| Formula | Space group | Functional | Remark | ΔEf [eV per atom] |
|---|---|---|---|---|
| Zn₃SeTe₂ | No. 44 | PBEsol | - | -0.48 |
| Sr2ZrSnO6 | P4/mmm | r2SCAN | doubtful: it includes the strain energy of another functional's geometry | -3.06 |